First-principles data

DFT (r2SCAN) predicts that oxygen at the Σ7 (321)[-111] symmetric tilt grain boundary in fcc iridium (one solute atom per 0.83 nm²) (remark: this method missed its lab check) has a solute binding energy at the most stable site relative to a substitutional site in bulk Ir, negative if bound of -1.12 eV.